Computed values

CsK3In6 [I4mm] by LDA+SOC → formation energy -0.19 eV/atom
TiNb2C [Pmn21] by PET-MAD-S 1.6 (machine-learned potential) → formation energy -0.42 eV/atom
ZrTa₄C₃ [P6₃/mmc] by DFT-HSE06 (remark: doubtful: it includes the strain energy of another functional's geometry) → formation energy -0.63 eV/atom
Sr₂ZnAsSb [Cmc2₁] by WC → formation energy -0.96 eV/atom
OsHBr₄Cl₂ [P1̄] by r2SCAN+D3(BJ) → formation energy -0.47 eV/atom
Cs₂RbKCd₄Sb₄ [C2/m] by DFT-r2SCAN (remark: doubtful: it includes the strain energy of another functional's geometry) → formation energy -0.52 eV/atom
Sc3UCo6Ge2 [P3m1] by SevenNet-0 (machine-learned potential) → formation energy -0.50 eV/atom
In₃BP₄ [Pmm2] by DFT-r2SCAN → formation energy -0.18 eV/atom
Cd4O2SeS [I-4] by DFT-PBEsol → formation energy -0.77 eV/atom
V₃S₂ [I4/mmm] by HSE06+D3(BJ) (remark: doubtful: it includes the strain energy of another functional's geometry) → formation energy -0.90 eV/atom
cation-ordered rock salt Li₃NbO₄ by DFT (LDA) (remark: doubtful: it includes the strain energy of another functional's geometry) → formation energy -2.88 eV/atom
W₃Sn [Pm3̄n] by MACE-MPA-0 (machine-learned potential) → formation energy 0.37 eV/atom